First-principles data

When a Pca2_1 HfO2 (011) slab in vacuum (8 cation layers) (polar axis c, 1×2 cell, with 1 × (O²⁻ added on the positive face and O²⁻ taken off on the negative face) per 74 Å² cell) is calculated with r2SCAN+rVV10 (remark: not checked against measurements), the change from the bulk in the spacing between cation layers 7 and 8 (counted from the polarization's positive face) is -9.8 %.
When a vacuum-separated Hf0.5Zr0.5O2 (010) slab containing 8 cation planes and constructed from the nonpolar orthorhombic structure (space group Pbcn) (indexed on a 4.9 × 5.7 × 5.2 Å cell, Hf and Zr in alternate planes, bare) is calculated with r2SCAN+rVV10 (remark: this method missed its lab check), the change from the bulk in the spacing between cation layers 7 and 8 (counted from the face with the higher vacuum level) is -2.6 %.
We ran r2SCAN+rVV10 on a free-standing (101) film of 8 cation layers cut from polar orthorhombic (Pca21) ZrO2 (polar axis c, in-plane lattice relaxed, with areas as cut, with 1 × (OH⁻ added on the positive face and H⁺ added on the negative face) per 37 Å² cell) (remark: not checked against measurements) and found that its change from the bulk in the spacing between cation layers 7 and 8 (counted from the polarization's positive face) is -9.5 %.